DFT (r2SCAN) run on LaMgRuIn3 in Pmma finished: interband ε2 (3 eV) = 15, interband ε2 (5 eV) = 7.0
r2SCAN+rVV10 run on C12H14N4O4 in P-1 finished: electrons per atom (filled shells, N 2p) = 2.6, band centre from the valence band top (filled shells, N 2p) = -6.32 eV
DFT (r2SCAN) run on YCuZnGa2 in I-4m2 finished: wavelength (dip in reflectance) = 400 nm, reflectance (dip in reflectance) = 42 %
r2SCAN+rVV10 run on BaSrCu2 in P-6m2 finished: field gradient Vzz (Ba) = -5.79 ×10²¹ V/m², field gradient's asymmetry (Ba) = 0.00, quadrupole coupling size (Ba) = 33.0 MHz, highest NQR line (Ba) = 16.5 MHz, field gradient Vzz (Sr) = -0.59 ×10²¹ V/m², field gradient's asymmetry (Sr) = 0.00